Calculations on Pt3Ni3Zn2 [#47] with DFT-HSE06 yield an electronic DOS in a window of about ±0.2 eV centered on the Fermi energy of 0.308 states/eV per atom, a spin polarisation near the Fermi level of -32.00 % and a max. atomic spin moment ms of 1.046 μ_B.
Calculations on Ti6CrSb2 [#38] (+2% uniaxial strain along [001]) with OFR2 yield an electronic DOS in a window of about ±0.2 eV centered on the Fermi energy of 1.030 states/eV per atom.
Calculations on BaIrO2 [#63] (+2% biaxial strain in the (010) plane) with DFT-r2SCAN yield an electronic DOS in a window of about ±0.2 eV centered on the Fermi energy of 0.424 states/eV per atom, an elastic strain energy of 7.115 meV per atom and an average in-plane stress (tensile positive) of 3.128 GPa.
Calculations on Mn2Ni5Co [#156] with DFT-r2SCAN yield an electronic DOS in a window of about ±0.2 eV centered on the Fermi energy of 0.842 states/eV per atom, a spin polarisation near the Fermi level of -64.71 % and a max. atomic spin moment ms of 3.619 μ_B.
Calculations on CrAl3 [#139] (+2% uniaxial strain along [001], other dimensions held) with SOGGA11 (remark: not the ground state) yield an electronic DOS in a window of about ±0.2 eV centered on the Fermi energy of 0.553 states/eV per atom, a spin polarisation near the Fermi level of 24.36 % and a max. atomic spin moment ms of 1.889 μ_B.
Calculations on AgCu2In5 [#8] (-2.4% biaxial strain in the (001) plane) with r2SCAN+SOC (remark: doubtful: the k-mesh, or the interpolation on it, may be too coarse) yield an electronic DOS in a window of about ±0.2 eV centered on the Fermi energy of 0.324 states/eV per atom.
With DFT-r2SCAN, we obtain for HfGeW2Si2 [#38] an electronic DOS in a window of about ±0.2 eV centered on the Fermi energy of 0.406 states/eV per atom.
With DFT-PBEsol, we obtain for RuCo3GeSi3 [R3] (-3% biaxial strain in the (0001) plane, other dimensions held) an electronic DOS in a window of about ±0.2 eV centered on the Fermi energy of 0.598 states/eV per atom, a spin polarisation near the Fermi level of -24.92 %, a max. atomic spin moment ms of 0.239 μ_B, an elastic strain energy of 35.84 meV per atom and an average in-plane stress (tensile positive) of -17.82 GPa.
With AM05, we obtain for MoIr3Al2 [#123] an electronic DOS in a window of about ±0.2 eV centered on the Fermi energy of 0.293 states/eV per atom.
Calculations on HfZrCo2Ni2Zn2 [P-4m2] with DFT-HSE06 yield an electronic DOS in a window of about ±0.2 eV centered on the Fermi energy of 0.467 states/eV per atom.
Calculations on ZrTi5AlP2 [#38] with r2SCAN-L yield an electronic DOS in a window of about ±0.2 eV centered on the Fermi energy of 0.470 states/eV per atom.
Calculations on Li8Sn [#139] with LDA (VWN) yield an electronic DOS in a window of about ±0.2 eV centered on the Fermi energy of 0.378 states/eV per atom.
With optB88-vdW, we obtain for Pd2CuSn [#123] an electronic DOS in a window of about ±0.2 eV centered on the Fermi energy of 0.443 states/eV per atom and an avg. Fermi velocity vF of 6.379 10⁵ m/s.
With DFT (LDA), we obtain for alpha-tantalum metal an electronic DOS in a window of about ±0.2 eV centered on the Fermi energy of 1.381 states/eV per atom and an avg. Fermi velocity vF of 5.909 10⁵ m/s.
Calculations on MnAuNiAl [Pmmm] with DFT-PBEsol (remark: not the ground state) yield an electronic DOS in a window of about ±0.2 eV centered on the Fermi energy of 0.815 states/eV per atom, an avg. Fermi velocity vF of 2.223 10⁵ m/s, a spin polarisation near the Fermi level of -69.27 %, a max. atomic spin moment ms of 3.056 μ_B, a spin-orbit-induced magnetic anisotropy energy (positive for an easy axis) of -0.149 meV per atom and a Ku of -1.791 MJ/m³.
Calculations on Co5Hg [#65] with DFT-PBEsol yield an electronic DOS in a window of about ±0.2 eV centered on the Fermi energy of 1.123 states/eV per atom, a spin polarisation near the Fermi level of -66.26 %, a VRH shear modulus G of 84.11 GPa, a Young's modulus (Voigt–Reuss–Hill average) of 221.1 GPa, a max. atomic spin moment ms of 1.620 μ_B and a Poisson's ratio (Hill) of 0.314.
With BEEF-vdW, we obtain for PdNi3B2 [Fmm2] (-2% uniaxial strain along [100]) an electronic DOS in a window of about ±0.2 eV centered on the Fermi energy of 0.621 states/eV per atom, an elastic strain energy of 2.893 meV per atom and a σ_uniaxial (tensile > 0) of -4.479 GPa.
With BEEF-vdW, we obtain for TiTa2Ge6 [#21] (+2.4% uniaxial strain along [001]) an electronic DOS in a window of about ±0.2 eV centered on the Fermi energy of 0.300 states/eV per atom and a σ_uniaxial (tensile > 0) of 7.430 GPa.
Calculations on Mo5Ga2C3 [#166] with DFT-r2SCAN yield an electronic DOS in a window of about ±0.2 eV centered on the Fermi energy of 0.609 states/eV per atom.
With DFT (LDA), we obtain for NbO2 (niobium(IV) oxide) [#141] (+3% biaxial strain in the (001) plane, other dimensions held) an electronic DOS in a window of about ±0.2 eV centered on the Fermi energy of 0.333 states/eV per atom.
Calculations on TiMnTe4 [#164] (+3% biaxial strain in the (0001) plane) with rev-vdW-DF2 yield an electronic DOS in a window of about ±0.2 eV centered on the Fermi energy of 0.667 states/eV per atom, a spin polarisation near the Fermi level of -24.25 %, a max. atomic spin moment ms of 2.949 μ_B, a spin-orbit-induced magnetic anisotropy energy (positive for an easy axis) of 0.252 meV per atom, a Ku of 1.524 MJ/m³ and an orbital moment of the most magnetic element of 0.078 μ_B.
Calculations on IrF4 (iridium(IV) fluoride) [#43] (+1% biaxial strain in the (100) plane) with optPBE-vdW yield an electronic DOS in a window of about ±0.2 eV centered on the Fermi energy of 0.686 states/eV per atom, a spin polarisation near the Fermi level of -93.93 % and a max. atomic spin moment ms of 0.662 μ_B.
Calculations on Cu2Ga2Sn [#164] with SG4 yield an electronic DOS in a window of about ±0.2 eV centered on the Fermi energy of 0.315 states/eV per atom.
Calculations on Cu3GaTe4 [#121] with MS1 yield an electronic DOS in a window of about ±0.2 eV centered on the Fermi energy of 0.594 states/eV per atom.
Calculations on Co2Pd6Ni [Fmmm] (+1.5% biaxial strain in the (001) plane) with GAM yield an electronic DOS in a window of about ±0.2 eV centered on the Fermi energy of 1.194 states/eV per atom, a spin polarisation near the Fermi level of -76.52 % and a max. atomic spin moment ms of 2.203 μ_B.
Calculations on C15 KBi2 with DFT-PBEsol (remark: doubtful: the k-mesh, or the interpolation on it, may be too coarse) yield an electronic DOS in a window of about ±0.2 eV centered on the Fermi energy of 0.298 states/eV per atom.
Calculations on HgPb2SnS4 [#65] with DFT (LDA) yield an electronic DOS in a window of about ±0.2 eV centered on the Fermi energy of 0.189 states/eV per atom.
With DFT-PBEsol, we obtain for TaMoCo3Cu [R3m] an electronic DOS in a window of about ±0.2 eV centered on the Fermi energy of 1.424 states/eV per atom, a spin polarisation near the Fermi level of 2.95 % and a max. atomic spin moment ms of 0.154 μ_B.
With DFT (LDA), we obtain for Zr3CoBi [#11] an electronic DOS in a window of about ±0.2 eV centered on the Fermi energy of 0.868 states/eV per atom.
With vdW-DF3-opt1, we obtain for Mg2Pt4B [#65] (at 6 GPa) an electronic DOS in a window of about ±0.2 eV centered on the Fermi energy of 0.292 states/eV per atom.
Calculations on CuAl6 [#12] (at 5 GPa) with SCAN+rVV10 yield an electronic DOS in a window of about ±0.2 eV centered on the Fermi energy of 0.314 states/eV per atom.
Calculations on Mo3B4 [#71] with DFT-r2SCAN yield an electronic DOS in a window of about ±0.2 eV centered on the Fermi energy of 0.418 states/eV per atom.